Computed values

amorphous Ga-Zn oxide (Ga:Zn = 5:1), O atom (neighbours Ga at 1.89 Å (which has 5 O), Ga at 1.96 Å (6 O), Ga at 1.98 Å (5 O), Ga at 2.04 Å (5 O)), defect-free, quenched sample 8, 1 eV broadening, energy scale calibrated to ZnO's measured peak | r²SCAN with half a core hole (remark: such values missed their lab check; a learned potential made the glass) | leading-edge position of the O K-edge XAS at σ_abs = 0.25 Mb 533.39 eV | center of mass of the O K-edge XAS spectrum between 528 and 548 eV 539.86 eV | position of the 1st of 3 absorption peaks at the O K edge 535.4 eV | O K-edge photoabsorption peak location (no. 2 of 3) 539.8 eV | energy of the 3rd of 3 absorption maxima at the oxygen K edge 543.1 eV
SiH(CH3)3* → Si(CH3)3* + H* on acac-precovered Ir(111) (3.1 acac/nm²), 1.61 nm² cell, acac: acetylacetonate | rev-vdW-DF2 (remark: this method missed its lab check on clean surfaces' barriers; the layer has a lower arrangement that the search missed; the barrier may be too high, as the path starts above the reactants' lowest state; the layer rearranges into a higher form than its reference, and a lower one may exist; the search may have missed a lower arrangement of the layer) | reaction barrier measured from the adsorbed reactant 1.04 eV | transition-state level on the energy profile, with the gas-phase reactant as zero 0.71 eV
Ta (space group Im-3m, #229), random substitution of tantalum by nickel, concentration of 12.0 per 100 host sites | PBEsol | d_min(Ni–Ni) 2.67 angstrom | minimum Ni–Ta nearest-neighbor distance 2.56 angstrom | d_min(Ta–Ta) 2.67 angstrom
a shorted capacitor of tetragonal (P4mm) PbZr0.5Ti0.5O3 (001) between TiN(001) electrodes, 17 cation planes thick, ending in PbO, ordered alloy, rock-salt TiN strained to fit the film, abrupt single-domain model | r²SCAN+rVV10 (remark: not checked against measurements; the electrode is strained by up to 5.5%; sensitive to spin; a band edge is near the Fermi level in r2SCAN+rVV10, so carriers may spill into the film) | D (mid-film) 89.6 μC/cm2
amorphous In-Ga-Zn oxide (In:Ga:Zn = 1:4:1), Zn atom (bonded to 4 O; 3.13 Å from the defect) at an O vacancy holding one H (charge +1; as H on metal; the missing O was bonded to 1 In, 1 Ga and 1 Zn; nearest metals Ga at 2.1 Å, Zn at 2.1 Å, In at 2.7 Å, Ga at 2.7 Å and Zn at 3.1 Å) | r2SCAN (remark: such values missed their lab check; a learned potential made the glass) | QCC C_Q for Zn-67 -18.1 MHz | quadrupolar asymmetry parameter η_Q 0.50
a free-standing (-111) film of 6 cation layers cut from monoclinic (P21/c) ZrO2, with 2 H2O taken up on each face, doped with 1 Ge for Zr per 44 Å² cell, dopants in the middle layers | LDA on r²SCAN+rVV10 geometries (remark: not checked against measurements; sensitive to the arrangement of H) | absolute value of the change in the vacuum potential jump on dopant incorporation 0.00 eV
decomposition of Si3H8* into SiH3SiH2SiH2* and H* over Si-terminated C54 TiSi2(111) with N(CH3)2 preadsorbed at 3.7 × 10¹⁴ cm⁻², lateral cell area: 1.36 nm² | r²SCAN+rVV10//rev-vdW-DF2 (remark: not checked against measurements; an adsorbed state may be short-lived; it may split as it lands; the layer rearranges into a higher form than its reference, and a lower one may exist) | reaction energy for separately adsorbed reactants and products -0.17 eV
the reaction HI* → H* + I* on Si-terminated TaSi2(10-12) precovered with 6.5 I per nm², 1.53 nm² cell | rev-vdW-DF2 (remark: not checked against measurements; the surface itself rearranges; an adsorbed state may be short-lived; the search may have missed a lower arrangement of the layer) | reaction energy for separately adsorbed reactants and products 0.00 eV
vapor-phase conversion of MoF5 to Mo(CH3CH(CH3)O)F4 by protonolysis with CH3CH(CH3)OH (byproduct HF) | PW6B95-D3(BJ)//ωB97X-D3(BJ) (remark: the same calculation in ωB97M-V missed its lab check on activation energies) | doublet TS enthalpy relative to isolated reactants (T = 298 K) -28.7 kJ/mol
bare, unpassivated (110) InAs, C atom (in CH3O; bonded to 3 H and O) of the adsorbed product of the step MeOH → OMe* + H* (MeOH dissociates at a bond to H), θ = 0.64 nm⁻² | r²SCAN ΔSCF on r²SCAN+rVV10 geometries (remark: not checked against measurements; the product may have lower forms) | BE(C 1s) − BE(1s of C bonded to 3 H and O in gaseous MeOH) -2.50 eV | initial-state part of the C 1s shift (relative to C bonded to 3 H and O in gaseous MeOH) -0.48 eV | final-state (screening) part of the C 1s shift (relative to C bonded to 3 H and O in gaseous MeOH) -2.02 eV
m-HfO2, niobium atom occupying a hafnium lattice site adjacent to an interstitial nitrogen atom, charge +1, spin 1/2, about C1 symmetry, nucleus: Hf with 6 O at 2.03 to 2.24 Å and 1 N at 2.21 Å, 2.21 Å from the atom with the most spin | HSE06 (remark: this charge is never the stable one) | local spin population from Voronoi analysis 0.002 electrons | atomic p spin population ρ_p (PAW sphere) 0.001 electrons | d-orbital spin population in the atom's PAW sphere -0.001 electrons
Ho-substituted Pbca ZrO2 (antipolar orthorhombic), Ho/(all cations) = 6.25%, compensating O vacancy site fraction = 1.56%, zero stress, one Zr30Ho2O63 special quasirandom structure (SQS) | LDA (remark: not checked against measurements) | energy difference from the polar Pca2_1 phase, E − E(Pca2_1) -8.6 meV per formula unit